amorphous In-Ga-Zn oxide (In:Ga:Zn = 3:2:1), Ga atom (bonded to 4 O; 2.36 Å from the defect) at an O vacancy (charge +2; the missing O was bonded to 1 In and 2 Ga; nearest metals In at 2.3 Å, Ga at 2.3 Å, Ga at 2.4 Å, In at 2.9 Å and In at 3.4 Å) by HSE06 on r2SCAN geometries (remark: such values missed their lab check; a learned potential made the glass; includes a lasting rearrangement of the glass) → ⁷¹Ga QCC (C_Q) -28.2 MHz
amorphous Ga-Zn oxide (Ga:Zn = 1:5), Ga atom (bonded to 4 O; 3.93 Å from the defect) at an O vacancy holding one H (charge -1; as H on metal; the missing O was bonded to 4 Zn; nearest metals Zn at 1.9 Å, Zn at 2.0 Å, Zn at 2.1 Å, Zn at 2.2 Å and Zn at 3.4 Å) by r2SCAN (remark: such values missed their lab check; a learned potential made the glass; it may ionize in a larger cell; metals trap two of the electrons, and in HSE06 such forms are almost never as stable as charge +1) → ⁷¹Ga QCC (C_Q) 12.7 MHz, EFG tensor asymmetry 0.57
non-crystalline In-Ga oxide of metal composition In:Ga = 1:1, Ga atom (bonded to 4 O; 3.19 Å from the defect) at an O vacancy with one H 2.5 Å away (charge -1; as H on metal; the missing O was bonded to 3 In; the metals nearest to the vacant site are In at 1.6 Å, In at 1.9 Å, In at 2.2 Å, Ga at 3.2 Å and In at 3.5 Å) by r2SCAN (remark: such values missed their lab check; a learned potential made the glass; metals trap two of the electrons, and in HSE06 such forms are almost never as stable as charge +1) → ⁷¹Ga QCC (C_Q) 19.2 MHz, EFG tensor asymmetry 0.42
a-InGaZnO (In:Ga:Zn = 1:4:1), Ga atom (bonded to 4 O; 3.64 Å from the defect) at an O vacancy holding one H (charge -1; as H on metal; the missing O was bonded to 1 In and 2 Ga; nearest metals In at 1.7 Å, Ga at 1.9 Å, Ga at 1.9 Å, Ga at 3.2 Å and Ga at 3.6 Å) by LAK on r2SCAN geometries (remark: such values missed their lab check; a learned potential made the glass; metals trap two of the electrons, and in HSE06 such forms are almost never as stable as charge +1) → ⁷¹Ga QCC (C_Q) -18.1 MHz